We ran DD-PBE0 on HSE06 geometries on In on Hf's site next to Ta on Hf's site in monoclinic HfO2 [P21/c] (charge -1, spin 1/2, about C1 symmetry, nucleus: Ta with 7 O at 2.01 to 2.23 Å, part of the defect and with the most spin) and found that its net unpaired spin inside the atomic Voronoi polyhedron is 0.676 electrons. We ran r2SCAN on HSE06 geometries on a complex of B on a lattice site and interstitial Ni in diamond cubic Si [#227] (charge 0, spin 1/2, about Cs symmetry, nucleus: Si with 1 B at 2.17 Å, 3 Si at 2.38 to 2.42 Å and 1 Ni at 2.54 Å, 2.54 Å from the atom with the most spin) (remark: another electronic state than HSE06's) and found that its net unpaired spin inside the atomic Voronoi polyhedron is 0.020 electrons.